Calculated properties

Calculations on ordered Hf0.75Ti0.25O2 (Amm2, orthorhombic) (in the unit cell of Hf3ZrO8) with DFT (r2SCAN) (remark: doubtful) yield a conduction-band effective mass of 2.66 mₑ. With SCAN, we obtain for ordered Ge0.7Si0.3 (R3m, rhombohedral) a computed lowest direct bandgap of 0.598 eV. With PET-OMat-S (machine-learned potential), we obtain for MnS2 (Pnma) (+1.6% biaxial strain in the (001) plane, other dimensions held) (remark: doubtful: it relaxed to a cell whose proportions differ from the given one's by over 8%) a strain-induced change in total energy of 4.807 meV atom⁻¹ and an average in-plane stress (tensile positive) of 2.605 GPa. Calculations on PdCu4Al4Sn (Cm, monoclinic) ((001)-plane biaxial strain: +1%) with PET-OMat-S (machine-learned potential) yield a strain-induced change in total energy of 1.533 meV atom⁻¹ and an average in-plane stress (tensile positive) of 1.595 GPa. Calculations on Ta2S5 (Pbam, orthorhombic) with MACE-MPA-0 (machine-learned potential) yield a bulk elastic modulus of 24 GPa. With PET-MAD-S 1.6 (machine-learned potential), we obtain for ordered Ta0.25Nb0.75C (Pmm2, orthorhombic) a bulk elastic modulus of 258 GPa. With DFT (r2SCAN), we obtain for wurtzite MgTe a conduction-band effective mass of 0.20 mₑ. With DFT (PBE), we obtain for Bi8Se3S (P3m1) (+0.8% uniaxial strain along [0001]) a volume of 31.5 A^3/atom.